Simulation summary

the reaction MoO2Cl2* + SiCl3* → MoO2Cl* + SiCl4* on Si-terminated hexagonal MoSi2(10-11) was studied in RPBE//rev-vdW-DF2 (remark: the surface itself rearranges; close to its periodic image, so may depend on the cell's size; only an estimate, as no saddle converged; further bonds break past the saddle), where its reaction barrier referenced to the separately adsorbed reactants equals 1.13 eV.
Within rev-vdW-DF2, RhCl(PF3)2* + AlH3* → Rh(PF3)2* + AlH3Cl* on Rh(111) (remark: this method missed its lab check) is found to have a reaction barrier referenced to the separately adsorbed reactants of 0.34 eV.
Within RPBE//rev-vdW-DF2, the conversion of Al(CH3)* + H* to Al* + CH4* over the ruthenium (10-11) surface (remark: a lower path, on which other bonds change too, may exist) is found to have a reaction barrier referenced to the separately adsorbed reactants of 1.81 eV.
Within RPBE//rev-vdW-DF2, Zn(C2H5)2* + MoO2I2* → Zn(C2H5)2I* + MoO2I* on Mo(110) (remark: only an estimate, as no saddle converged; a reactant or product has no intact minimum) is found to have a reaction barrier referenced to the separately adsorbed reactants of 1.35 eV.
the reaction CH3N(C)CH2CHCH2* + O* → CH3N(C)CH2CCH2* + OH* on Ni(111) was studied in rev-vdW-DF2 (remark: this method missed its lab check), where its reaction barrier referenced to the separately adsorbed reactants equals 1.36 eV.
Within rev-vdW-DF2, Ta(CH3)3Cl2* + H* → Ta(CH3)3Cl* + HCl* on Al-terminated Al3Ta(110) (remark: this method missed its lab check; an adsorbed state has a lower form, perhaps behind a barrier; only an estimate, as no saddle converged) is found to have a reaction barrier referenced to the separately adsorbed reactants of 0.62 eV.
the elementary step W(CH3)* + O* → W(CH2)* + OH* on W(110) was studied in RPBE//rev-vdW-DF2, where its reaction barrier referenced to the separately adsorbed reactants equals 1.69 eV.
Within r2SCAN+rVV10//rev-vdW-DF2, the reaction Al(N(CH3)2)2* + TiCpCl3* → Al(N(CH3)2)2Cl* + TiCpCl2* on Al-terminated γ-TiAl(110) (remark: the same calculation in rev-vdW-DF2 missed its lab check; the energy of spin polarization is rev-vdW-DF2's; close to its periodic image, so may depend on the cell's size; may be too high, as its change with spin is borrowed; a lower minimum lies just before the saddle; the slab's lower magnetic state isn't used; the top lies below the separated reactants or products) is found to have a reaction barrier referenced to the separately adsorbed reactants of -0.40 eV.
Within r2SCAN+rVV10//rev-vdW-DF2, the formation of 2 OH* from H2O* and O* on the Al-terminated (110) facet of Al3Ti (remark: the same calculation in rev-vdW-DF2 missed its lab check) is found to have a reaction barrier referenced to the separately adsorbed reactants of 0.23 eV.
the reaction Si3H8* + Br* → SiH3SiH2SiH2* + HBr* on Si-terminated NbSi2(10-12) was studied in r2SCAN+rVV10//rev-vdW-DF2 (remark: the same calculation in rev-vdW-DF2 missed its lab check; only an estimate, as no saddle converged), where its reaction barrier referenced to the separately adsorbed reactants equals 1.73 eV.
c-[C(CHCH)CCHCHCH]* + O* → c-[C(CCH)CCHCHCH]* + OH* on Ir(211) was studied in r2SCAN+rVV10//rev-vdW-DF2 (remark: the same calculation in rev-vdW-DF2 missed its lab check), where its reaction barrier referenced to the separately adsorbed reactants equals 2.40 eV.
Within optB88-vdW//rev-vdW-DF2, the surface reaction Al(CH3)3* + RhCl(PF3)2* ⟶ Al(CH3)3Cl* + Rh(PF3)2* on the Al/Rh-terminated RhAl(110) slab (remark: the same calculation in rev-vdW-DF2 missed its lab check; only an estimate, as no saddle converged) is found to have a reaction barrier referenced to the separately adsorbed reactants of 0.18 eV.
the reaction Ti(N(CH3)2)N* + H* → TiN* + HN(CH3)2* on N/Ti-terminated TiN(100) was studied in r2SCAN+rVV10//rev-vdW-DF2 (remark: the same calculation in rev-vdW-DF2 missed its lab check; the saddle is only one stage's, and another may be higher; DFT didn't follow the whole path), where its reaction barrier referenced to the separately adsorbed reactants equals 1.27 eV.
Within r2SCAN+rVV10//rev-vdW-DF2, the reaction of the adsorbed tetramethylethylenediamine complex Co(tmeda)Cl2 with adsorbed AlH(CH3)2 to yield the adsorbates Co(tmeda)Cl and AlH(CH3)2Cl on CoAl(110) terminated by aluminum and cobalt (tmeda: tetramethylethylenediamine) (remark: the same calculation in rev-vdW-DF2 missed its lab check; the energy of spin polarization is rev-vdW-DF2's; may be too high, as its change with spin is borrowed; only an estimate, as no saddle converged; the slab's lower magnetic state isn't used; further bonds break past the saddle) is found to have a reaction barrier referenced to the separately adsorbed reactants of 0.13 eV.
Within rev-vdW-DF2, the reaction Si3H8* + Cl* → SiH3SiH2SiH2* + HCl* on Si-terminated MnP-type RhSi(011) (axes b < a < c) (remark: this method missed its lab check; only an estimate, as no saddle converged) is found to have a reaction barrier referenced to the separately adsorbed reactants of 1.24 eV.